Calculated properties

Crystal  Symmetry  Case  Theory  Strain-induced change in total energy [meV atom⁻¹]  Average of the two in-plane principal stresses (tension taken as positive) [GPa]
trigonal AgIn₆Ni₃  P3m1  under biaxial strain of -3.6% in the (112̄0) plane, other dimensions fixed  PET-MAD-S 1.6 (machine-learned potential)  36.25  -9.709